Simulation summary

* YThPd2 (space group Amm2): r2SCAN occupation n_4d per Y atom 1.8, barycentre of the filled part of the Y 4d band referenced to the Fermi energy -2.16 eV, occupation n_6d per Th atom 2.8, barycentre of the filled part of the Th 6d band referenced to the Fermi energy -2.43 eV, occupation n_5f per Th atom 0.5, barycentre of the filled part of the Th 5f band referenced to the Fermi energy -2.21 eV
* Cr3Ni12Zn (space group P4/mmm): r2SCAN occupation n_3d per Cr atom 5.1, barycentre of the filled part of the Cr 3d band referenced to the Fermi energy -2.48 eV, occupation n_3d per Ni atom 8.8, barycentre of the filled part of the Ni 3d band referenced to the Fermi energy -2.12 eV, occupation n_3d per Zn atom 10, barycentre of the filled part of the Zn 3d band referenced to the Fermi energy -7.34 eV
* C4H5F2NO2 (space group P21/c): r2SCAN+rVV10 occupation n_2p per C atom 2.2, occupied C 2p band centre relative to the VBM -5.59 eV, occupation n_1s per H atom 0.6, occupied H 1s band centre relative to the VBM -5.19 eV, occupation n_2p per O atom 4.5, occupied O 2p band centre relative to the VBM -3.09 eV
* La2MgRhO6 (space group P21/c): r2SCAN occupation n_5d per La atom 1.2, occupied La 5d band centre relative to the VBM -3.56 eV, occupation n_4f per La atom 0.2, occupied La 4f band centre relative to the VBM -2.60 eV, occupation n_4d per Rh atom 6.9, occupied Rh 4d band centre relative to the VBM -3.38 eV
* HfTaCN (space group R3m): r2SCAN occupation n_2p per N atom 4.2, barycentre of the filled part of the N 2p band referenced to the Fermi energy -5.71 eV
* Ta5W4Cr (space group P4/mmm): r2SCAN occupation n_5d per Ta atom 4.0, barycentre of the filled part of the Ta 5d band referenced to the Fermi energy -2.14 eV, occupation n_5d per W atom 5.0, barycentre of the filled part of the W 5d band referenced to the Fermi energy -2.06 eV, occupation n_3d per Cr atom 5.1, barycentre of the filled part of the Cr 3d band referenced to the Fermi energy -1.45 eV
* YPd5S (space group P4/mmm): r2SCAN occupation n_4d per Y atom 1.9, barycentre of the filled part of the Y 4d band referenced to the Fermi energy -3.17 eV, occupation n_4d per Pd atom 9.3, barycentre of the filled part of the Pd 4d band referenced to the Fermi energy -3.06 eV, occupation n_3p per S atom 4.4, barycentre of the filled part of the S 3p band referenced to the Fermi energy -5.88 eV
* FePt6Cu5 (space group Immm): r2SCAN occupation n_3d per Fe atom 6.4, barycentre of the filled part of the Fe 3d band referenced to the Fermi energy -4.09 eV, occupation n_5d per Pt atom 9.1, barycentre of the filled part of the Pt 5d band referenced to the Fermi energy -3.21 eV, occupation n_3d per Cu atom 9.7, barycentre of the filled part of the Cu 3d band referenced to the Fermi energy -2.42 eV
* C14H18N4Se2 (space group P-1): r2SCAN+rVV10 occupation n_2p per C atom 2.8, occupied C 2p band centre relative to the VBM -5.41 eV, occupation n_1s per H atom 0.7, occupied H 1s band centre relative to the VBM -5.79 eV, occupation n_2p per N atom 3.3, occupied N 2p band centre relative to the VBM -4.22 eV
* Th2AlH4 (space group I4/mcm): r2SCAN occupation n_1s per H atom 1.0, barycentre of the filled part of the H 1s band referenced to the Fermi energy -5.06 eV
* PdPtSn (space group P63/mmc): r2SCAN occupation n_4d per Pd atom 9.4, barycentre of the filled part of the Pd 4d band referenced to the Fermi energy -2.77 eV, occupation n_5d per Pt atom 9.1, barycentre of the filled part of the Pt 5d band referenced to the Fermi energy -3.64 eV, occupation n_5s per Sn atom 1.4, barycentre of the filled part of the Sn 5s band referenced to the Fermi energy -8.47 eV
* BiPdSbO6 (space group P312): r2SCAN occupation n_6s per Bi atom 1.8, occupied Bi 6s band centre relative to the VBM -8.30 eV, occupation n_6p per Bi atom 1.2, occupied Bi 6p band centre relative to the VBM -4.20 eV, occupation n_4d per Pd atom 7.9, occupied Pd 4d band centre relative to the VBM -3.84 eV
* HfCo4Ag (space group F-43m): r2SCAN occupation n_5d per Hf atom 3.3, barycentre of the filled part of the Hf 5d band referenced to the Fermi energy -2.79 eV, occupation n_3d per Co atom 7.8, barycentre of the filled part of the Co 3d band referenced to the Fermi energy -2.75 eV, occupation n_4d per Ag atom 9.7, barycentre of the filled part of the Ag 4d band referenced to the Fermi energy -5.40 eV
* BaNiUS4 (space group P-1): r2SCAN occupation n_5p per Ba atom 6.0, occupied Ba 5p band centre relative to the VBM -13.18 eV, occupation n_3d per Ni atom 8.5, occupied Ni 3d band centre relative to the VBM -2.44 eV, occupation n_6d per U atom 2.5, occupation n_5f per U atom 2.9
* LaIrIn2Bi (space group P4/mmm): r2SCAN+rVV10 occupation n_5s per In atom 1.3, barycentre of the filled part of the In 5s band referenced to the Fermi energy -5.24 eV, occupation n_5p per In atom 1.7, occupation n_6s per Bi atom 1.8, barycentre of the filled part of the Bi 6s band referenced to the Fermi energy -10.23 eV, occupation n_6p per Bi atom 3.5
* CaLa2Ni6 (space group P6/mmm): r2SCAN occupation n_5d per La atom 2.4, barycentre of the filled part of the La 5d band referenced to the Fermi energy -2.50 eV, occupation n_4f per La atom 0.2, barycentre of the filled part of the La 4f band referenced to the Fermi energy -1.74 eV, occupation n_3d per Ni atom 8.9, barycentre of the filled part of the Ni 3d band referenced to the Fermi energy -1.89 eV